compound  space group  functional  min. optical phonon freq. at Γ (imag. as negative) [cm⁻¹]
GeO$_4$Ru  Cmmm  PBEsol  145.0
InGaSb2  P3m1  PET-OMat-S+D3(BJ) (machine-learned potential)  26.41
C$_4$MoNbZr$_2$  C2/m  MACE-MPA-0 (machine-learned potential)  71.31
Al$_4$C$_2$Si  R-3m  PET-OMAD-S (machine-learned potential)  141.8
FeNiTe2  P-3m1  PBEsol  92.56
CoFe$_2$Rh  Fm-3m  PBEsol  207.0
GaNi$_2$Sb  Pmn2$_1$  PET-OMat-S (machine-learned potential)  80.83
CoCuFe$_2$  Pmmm  SevenNet-l3i5 (machine-learned potential)  77.82
SbNbN2Cl2  R3m  PBE+D3(BJ)  84.44
HfZnZr  I4mm  PBEsol  134.7
CdHgZn2S4  P3m1  PBEsol  29.33
CsRbCl2  P4/mmm  PET-OMat-S (machine-learned potential)  36.03